Zr2WAu [P4/mmm, no. 123] | SCAN | mean density of states in a window of roughly ±0.2 eV centred on EF 0.724 states/eV per atom | average vF 4.377 10⁵ m/s
ZrNi2Al5 [I4/mmm, no. 139] | r²SCAN | computed energy band gap 0.00 eV